| compound | space group | case | method | remark | result |
|---|---|---|---|---|---|
| CsCl-type RuSi | No. 221 | hole transport | HSE06 + spin-orbit coupling | - | Seebeck coefficient (1e+18 cm⁻³ doping, 600 K) -14 μV/K; Seebeck coefficient (1e+19 cm⁻³ doping, 600 K) -14 μV/K; Seebeck coefficient (1e+20 cm⁻³ doping, 600 K) -14 μV/K; Seebeck coefficient (1e+21 cm⁻³ doping, 600 K) -11 μV/K |
| Bi2ZnO4 | No. 12 | n-type conduction | r²SCAN + spin-orbit coupling | - | Seebeck coefficient (1e+18 cm⁻³ doping, 600 K) -558 μV/K; Seebeck coefficient (1e+19 cm⁻³ doping, 600 K) -361 μV/K; Seebeck coefficient (1e+20 cm⁻³ doping, 600 K) -177 μV/K; Seebeck coefficient (1e+21 cm⁻³ doping, 600 K) -56 μV/K |
| Ca2BiIrO8 | No. 65 | n-type conduction | HSE06 + spin-orbit coupling | The electrons are so heavy that they may hop rather than move in bands, which the calculation assumes | Seebeck coefficient (1e+18 cm⁻³ doping, 600 K) -799 μV/K; Seebeck coefficient (1e+19 cm⁻³ doping, 600 K) -601 μV/K; Seebeck coefficient (1e+20 cm⁻³ doping, 600 K) -402 μV/K; Seebeck coefficient (1e+21 cm⁻³ doping, 600 K) -199 μV/K |
| SrBi2Ta2O9 | No. 36 | hole transport | r²SCAN + spin-orbit coupling | - | Seebeck coefficient (1e+18 cm⁻³ doping, 600 K) 825 μV/K; Seebeck coefficient (1e+19 cm⁻³ doping, 600 K) 627 μV/K; Seebeck coefficient (1e+20 cm⁻³ doping, 600 K) 428 μV/K; Seebeck coefficient (1e+21 cm⁻³ doping, 600 K) 230 μV/K |
| AgHg2BSe4 | No. 82 | n-type conduction | HSE06 + spin-orbit coupling | - | Seebeck coefficient (1e+18 cm⁻³ doping, 600 K) -272 μV/K; Seebeck coefficient (1e+19 cm⁻³ doping, 600 K) -113 μV/K |
| Lu3TlC | Pm-3m | holes | HSE06 + spin-orbit coupling | - | Seebeck coefficient (1e+18 cm⁻³ doping, 600 K) -53 μV/K; Seebeck coefficient (1e+19 cm⁻³ doping, 600 K) -49 μV/K; Seebeck coefficient (1e+20 cm⁻³ doping, 600 K) 11 μV/K; Seebeck coefficient (1e+21 cm⁻³ doping, 600 K) 70 μV/K |
| YScO2Se | No. 11 | hole transport | r²SCAN + spin-orbit coupling | - | Seebeck coefficient (1e+18 cm⁻³ doping, 600 K) 645 μV/K; Seebeck coefficient (1e+19 cm⁻³ doping, 600 K) 447 μV/K; Seebeck coefficient (1e+20 cm⁻³ doping, 600 K) 253 μV/K; Seebeck coefficient (1e+21 cm⁻³ doping, 600 K) 80 μV/K |
| β-Li2TiO3 | - | n-type conduction | HSE06 + spin-orbit coupling | - | Seebeck coefficient (1e+18 cm⁻³ doping, 600 K) -751 μV/K; Seebeck coefficient (1e+19 cm⁻³ doping, 600 K) -553 μV/K; Seebeck coefficient (1e+20 cm⁻³ doping, 600 K) -356 μV/K; Seebeck coefficient (1e+21 cm⁻³ doping, 600 K) -170 μV/K |